Calculated properties

According to ωB97X-D3(BJ), gaseous HfCl(NH3) (name: amminechlorohafnium) has a Hirshfeld charge q(Hf) of 0.02 e, a Hirshfeld charge q(Cl) of -0.27 e, a Hirshfeld ligand charge q(NH₃) of 0.25 e, a Hirshfeld spin density on Hf of 0.99, a Hirshfeld spin density on Cl of 0.01 and a Hirshfeld spin population ρs(NH₃) of 0.00. According to ωB97X-D3(BJ), gaseous HfCp2H⁻ (triplet, anion of: bis(cyclopentadienyl)hydridohafnium) (remark: a ground state's spin is unsure; more diffuse functions might bind the anion more) has a Hirshfeld charge q(Hf) of 0.17 e, a Hirshfeld charge of each Cp ring of -0.46 e, a charge from Hirshfeld population analysis on the lone H bound to the central Hf of -0.24 e, a Hirshfeld spin density on Hf of 1.19, a Hirshfeld spin population on each cyclopentadienyl ligand of 0.39 and a Hirshfeld atomic spin population of the lone hydrogen atom on the central hafnium of 0.03. At the ωB97X-D3(BJ) level, gaseous HfCp(OH)3 (name: (cyclopentadienyl)trihydroxohafnium) shows a Hirshfeld charge q(Hf) of 0.72 e, a Hirshfeld partial charge on the cyclopentadienyl (Cp) ligand of -0.04 e and a sum of the O and H Hirshfeld charges in each hydroxo ligand of -0.23 e. According to ωB97X-D3(BJ), gaseous HfF2(OH)2⁺ (doublet, cation of: difluorodihydroxohafnium) has a Hirshfeld charge q(Hf) of 1.25 e, a Hirshfeld atomic charge of each F of -0.22 e, a sum of the O and H Hirshfeld charges in each hydroxo ligand of 0.09 e, a Hirshfeld spin density on Hf of -0.03, a spin population (Hirshfeld) of each fluorine atom of 0.00 and a ρ_spin per OH ligand (Hirshfeld) of 0.51. At the ωB97X-D3(BJ) level, gaseous Hf(OiPr)2 (name: diisopropoxohafnium) shows a Hirshfeld charge q(Hf) of 0.38 e and a Hirshfeld charge on each isopropoxo ligand of -0.19 e. According to ωB97X-D3(BJ), gaseous HfF2⁻ (doublet, anion of: hafnium difluoride) has a Hirshfeld charge q(Hf) of -0.25 e, a Hirshfeld atomic charge of each F of -0.38 e, a Hirshfeld spin density on Hf of 0.99 and a spin population (Hirshfeld) of each fluorine atom of 0.00. According to ωB97X-D3(BJ), gaseous Hf(EtCp)⁻ (triplet, anion of: (ethylcyclopentadienyl)hafnium) (remark: a ground state's spin is unsure) has a Hirshfeld charge q(Hf) of -0.37 e, a Hirshfeld partial charge on the C5H4Et ligand of -0.63 e, a Hirshfeld spin density on Hf of 1.39 and a Hirshfeld spin population on the ethylcyclopentadienyl ligand of 0.61. According to ωB97X-D3(BJ), gaseous Hf(OEt)3 (name: triethoxohafnium) has a Hirshfeld charge q(Hf) of 0.64 e, a Hirshfeld charge on each ethoxo ligand of -0.21 e, a Hirshfeld spin density on Hf of 0.94 and a Hirshfeld spin population on each ethoxo ligand of 0.02. At the ωB97X-D3(BJ) level, gaseous HfCl2(OH)⁺ (singlet, cation of: dichloro(hydroxo)hafnium) shows a Hirshfeld charge q(Hf) of 1.17 e, a Hirshfeld atomic charge of each Cl of -0.06 e and a charge on the hydroxy group from Hirshfeld population analysis of -0.06 e. According to ωB97X-D3(BJ), gaseous HfCp2Cl⁻ (singlet, anion of: chlorobis(cyclopentadienyl)hafnium) has a Hirshfeld charge q(Hf) of 0.28 e, a Hirshfeld charge of each Cp ring of -0.46 e and a Hirshfeld charge q(Cl) of -0.36 e. At the ωB97X-D3(BJ) level, gaseous HfCl(OH)2 (name: chlorodihydroxohafnium) shows a Hirshfeld charge q(Hf) of 0.65 e, a Hirshfeld charge q(Cl) of -0.25 e, a sum of the O and H Hirshfeld charges in each hydroxo ligand of -0.20 e, a Hirshfeld spin density on Hf of 0.95, a Hirshfeld spin density on Cl of 0.02 and a ρ_spin per OH ligand (Hirshfeld) of 0.01. According to ωB97X-D3(BJ), gaseous HfCp2H⁺ (singlet, cation of: bis(cyclopentadienyl)hydridohafnium) has a Hirshfeld charge q(Hf) of 0.71 e, a Hirshfeld charge of each Cp ring of 0.22 e and a charge from Hirshfeld population analysis on the lone H bound to the central Hf of -0.15 e. According to ωB97X-D3(BJ), gaseous HfF(NMe2)2⁻ (singlet, anion of: bis(dimethylamido)fluorohafnium) has a Hirshfeld charge q(Hf) of 0.12 e, a Hirshfeld charge q(F) of -0.35 e and a net charge on each dimethylamido ligand from Hirshfeld population analysis of -0.38 e. At the ωB97X-D3(BJ) level, gaseous HfCl2(OMe)2⁺ (doublet, cation of: dichlorodimethoxohafnium) shows a Hirshfeld charge q(Hf) of 0.87 e, a Hirshfeld atomic charge of each Cl of -0.12 e, a least positive Hirshfeld partial charge on a methoxide ligand of -0.03 e, a maximum Hirshfeld charge among the OMe ligands of 0.40 e, a Hirshfeld spin density on Hf of 0.01 and a spin population (Hirshfeld) of each chlorine atom of 0.01. According to ωB97X-D3(BJ), gaseous HfH2⁺ (doublet, cation of: hafnium dihydride) has a Hirshfeld charge q(Hf) of 1.20 e, a Hirshfeld atomic charge of each H of -0.10 e, a Hirshfeld spin density on Hf of 0.98 and a spin population (Hirshfeld) of each hydrogen atom of 0.01. According to ωB97X-D3(BJ), gaseous Hf(NH2)2(NMe2)2⁺ (doublet, cation of: diamidobis(dimethylamido)hafnium) has a Hirshfeld charge q(Hf) of 0.83 e, a Hirshfeld q(NH2) per ligand of -0.12 e, a lowest net charge (Hirshfeld) on an individual dimethylamide ligand of 0.01 e, a highest sum of Hirshfeld atomic charges within one dimethylamido ligand of 0.39 e, a Hirshfeld spin density on Hf of -0.01 and a spin population on each amido ligand from Hirshfeld analysis of 0.00.